compound, symmetry, theory, result
IrPtGe2, #31, r²SCAN, Vzz at the Ir nucleus 11.1 ×10²¹ V/m²; (Vxx − Vyy)/Vzz at the Ir site 0.34; modulus of the iridium nuclear quadrupole coupling e²Qq/h 219 MHz; highest pure quadrupole resonance frequency of iridium 112 MHz; Vzz at the Pt nucleus 15.1 ×10²¹ V/m²; (Vxx − Vyy)/Vzz at the Pt site 0.58
CaLaPtGe2, #12, r²SCAN, Vzz at the Pt nucleus 41.2 ×10²¹ V/m²; (Vxx − Vyy)/Vzz at the Pt site 0.18
Ti4Ni3Pt2, #12, r²SCAN, Vzz at the Pt nucleus -8.26 ×10²¹ V/m²; (Vxx − Vyy)/Vzz at the Pt site 0.05
Y2HfPt2, #127, r²SCAN, Vzz at the Pt nucleus 33.8 ×10²¹ V/m²; (Vxx − Vyy)/Vzz at the Pt site 0.62
SrRh2IrGa4, #166, r²SCAN, Vzz at the Ir nucleus -3.91 ×10²¹ V/m²; (Vxx − Vyy)/Vzz at the Ir site 0.00; modulus of the iridium nuclear quadrupole coupling e²Qq/h 77.2 MHz; highest pure quadrupole resonance frequency of iridium 38.6 MHz
Mn2CoPt9, P4/mmm, r²SCAN, Vzz at the Mn nucleus 0.01 ×10²¹ V/m²; Vzz at the Co nucleus -3.97 ×10²¹ V/m²; modulus of the cobalt nuclear quadrupole coupling e²Qq/h 40.3 MHz; highest pure quadrupole resonance frequency of cobalt 8.65 MHz
LiAuF6, #148, r²SCAN, Vzz at the Au nucleus 0.115 ×10²¹ V/m²; (Vxx − Vyy)/Vzz at the Au site 0.00
IrSF, #160, r2SCAN+rVV10, Vzz at the Ir nucleus -2.27 ×10²¹ V/m²; (Vxx − Vyy)/Vzz at the Ir site 0.00; modulus of the iridium nuclear quadrupole coupling e²Qq/h 44.9 MHz; highest pure quadrupole resonance frequency of iridium 22.4 MHz
Sr3Ir2Zn3, #63, r²SCAN, Vzz at the Ir nucleus 11.0 ×10²¹ V/m²; (Vxx − Vyy)/Vzz at the Ir site 0.95; modulus of the iridium nuclear quadrupole coupling e²Qq/h 216 MHz; highest pure quadrupole resonance frequency of iridium 123 MHz
Cu5Au2Si, I4/mmm, r²SCAN, Vzz at the Au nucleus 3.05 ×10²¹ V/m²; (Vxx − Vyy)/Vzz at the Au site 0.00; modulus of the gold nuclear quadrupole coupling e²Qq/h 40.3 MHz; highest pure quadrupole resonance frequency of gold 20.1 MHz
Fe2Pt9Au, #123, r²SCAN, Vzz at the Fe nucleus -0.16 ×10²¹ V/m²; Vzz at the Au nucleus 3.14 ×10²¹ V/m²; (Vxx − Vyy)/Vzz at the Au site 0.00; modulus of the gold nuclear quadrupole coupling e²Qq/h 41.6 MHz; highest pure quadrupole resonance frequency of gold 20.8 MHz
TaAuZn, #129, r²SCAN, Vzz at the Au nucleus -0.77 ×10²¹ V/m²; (Vxx − Vyy)/Vzz at the Au site 0.00
Sc5Pt4Si6, #71, r²SCAN, Vzz at the Pt nucleus 18.4 ×10²¹ V/m²; (Vxx − Vyy)/Vzz at the Pt site 0.62
Tl2AuInBr6, #1, r2SCAN+rVV10, Vzz at the Au nucleus -33.3 ×10²¹ V/m²; (Vxx − Vyy)/Vzz at the Au site 0.28; modulus of the gold nuclear quadrupole coupling e²Qq/h 440 MHz; highest pure quadrupole resonance frequency of gold 223 MHz
CaIrGa4, #51, r²SCAN, Vzz at the Ir nucleus 1.52 ×10²¹ V/m²; (Vxx − Vyy)/Vzz at the Ir site 0.85
Tc2Ru5Ir, #38, r²SCAN, Vzz at the Ir nucleus -4.86 ×10²¹ V/m²; (Vxx − Vyy)/Vzz at the Ir site 0.16; modulus of the iridium nuclear quadrupole coupling e²Qq/h 96.0 MHz; highest pure quadrupole resonance frequency of iridium 48.2 MHz
YScPtCu, #38, r²SCAN, Vzz at the Pt nucleus -18.7 ×10²¹ V/m²; (Vxx − Vyy)/Vzz at the Pt site 0.45
MnPtZn2, #59, r²SCAN, Vzz at the Pt nucleus -4.96 ×10²¹ V/m²; (Vxx − Vyy)/Vzz at the Pt site 0.29
Pd2Cu9Au, P4/mmm, r²SCAN, Vzz at the Au nucleus -1.41 ×10²¹ V/m²; (Vxx − Vyy)/Vzz at the Au site 0.00
Au2Ga3Al, #115, r²SCAN, Vzz at the Au nucleus -1.48 ×10²¹ V/m²; (Vxx − Vyy)/Vzz at the Au site 0.30; modulus of the gold nuclear quadrupole coupling e²Qq/h 19.6 MHz; highest pure quadrupole resonance frequency of gold 9.93 MHz
CoRhPt, I4mm, r²SCAN, Vzz at the Pt nucleus 5.89 ×10²¹ V/m²; (Vxx − Vyy)/Vzz at the Pt site 0.00
PdAuF6, #2, r²SCAN, Vzz at the Au nucleus -30.2 ×10²¹ V/m²; (Vxx − Vyy)/Vzz at the Au site 0.18; modulus of the gold nuclear quadrupole coupling e²Qq/h 400 MHz; highest pure quadrupole resonance frequency of gold 201 MHz
Ta2Ni2Pt, #127, r²SCAN, Vzz at the Pt nucleus 25.5 ×10²¹ V/m²; (Vxx − Vyy)/Vzz at the Pt site 0.00
MnRhIrPt, #47, r²SCAN, Vzz at the Ir nucleus -5.47 ×10²¹ V/m²; (Vxx − Vyy)/Vzz at the Ir site 0.85; modulus of the iridium nuclear quadrupole coupling e²Qq/h 108 MHz; highest pure quadrupole resonance frequency of iridium 60.2 MHz; Vzz at the Pt nucleus -5.43 ×10²¹ V/m²; (Vxx − Vyy)/Vzz at the Pt site 0.32
Sc5NCl8, C2/m, r²SCAN, Vzz at the N nucleus -1.18 ×10²¹ V/m²; (Vxx − Vyy)/Vzz at the N site 0.34; modulus of the nitrogen nuclear quadrupole coupling e²Qq/h 0.585 MHz; highest pure quadrupole resonance frequency of nitrogen 0.487 MHz
PdAuBi4, #140, r2SCAN+rVV10, Vzz at the Au nucleus -2.76 ×10²¹ V/m²; (Vxx − Vyy)/Vzz at the Au site 0.00
HfMnIr2, #47, r²SCAN, Vzz at the Ir nucleus 11.5 ×10²¹ V/m²; (Vxx − Vyy)/Vzz at the Ir site 0.96; modulus of the iridium nuclear quadrupole coupling e²Qq/h 227 MHz; highest pure quadrupole resonance frequency of iridium 130 MHz
CaRhIrAl2, #129, r²SCAN, Vzz at the Ir nucleus -3.87 ×10²¹ V/m²; (Vxx − Vyy)/Vzz at the Ir site 0.00; modulus of the iridium nuclear quadrupole coupling e²Qq/h 76.3 MHz; highest pure quadrupole resonance frequency of iridium 38.2 MHz
Sr2Pd4PtGe3, #115, r²SCAN, Vzz at the Pt nucleus -0.37 ×10²¹ V/m²; (Vxx − Vyy)/Vzz at the Pt site 0.00
Sc2Ir2Ga3, #12, r²SCAN, Vzz at the Ir nucleus 14.9 ×10²¹ V/m²; (Vxx − Vyy)/Vzz at the Ir site 0.82
Fe2Co5Ir, #139, r²SCAN, Vzz at the Ir nucleus -0.03 ×10²¹ V/m²
BaAuInSn2, #107, r²SCAN, Vzz at the Au nucleus -6.20 ×10²¹ V/m²; (Vxx − Vyy)/Vzz at the Au site 0.00